{"formula": "SiClCH₃ adsorbed on the Si-terminated TaSi₂(101̄2) surface", "xc": "optB88-vdW//rev-vdW-DF2", "remark": "the same calculation in rev-vdW-DF2 missed its lab check", "formation energy relative to CH₄(g), SiH₄(g), HCl(g) and H₂(g) [eV]": -1.22}
{"formula": "Ta(HBr)NBr₃ adsorbed on (101̄1)-oriented ε-TaN terminated by nitrogen atoms", "xc": "optB88-vdW//rev-vdW-DF2", "remark": "the same calculation in rev-vdW-DF2 missed its lab check; some starts fell apart, so it may be short-lived", "E_f (vs. Ta(s), HBr(g), NH₃(g), H₂(g)) [eV]": -7.80}
{"formula": "fluorine substituting for oxygen in amorphous indium zinc oxide with In:Zn = 1:3", "case": "former O site (originally 3 × Zn at 1.95/1.99/2.04 Å, 1 × In at 2.08 Å), E_F at CB edge, vs. 1/2 F₂ and 1/2 O₂", "xc": "r²SCAN", "remark": "a learned potential made the glass; not checked against measurements; one site in one model; may include the glass's own relaxation", "formation energy in charge state +1 [eV]": -1.12}
{"formula": "chlorine incorporated in place of oxygen in the amorphous In₂O₃ network", "case": "O site with In nearest neighbors at 2.09, 2.14, 2.21 and 2.27 Å before doping, E_C − E_F = 0, energies referred to ½Cl₂ and ½O₂", "xc": "DD-PBE0", "remark": "a learned potential made the glass; not checked against measurements; one site in one model; a lower form of another sort isn't counted", "formation energy in charge state +1 [eV]": 1.98}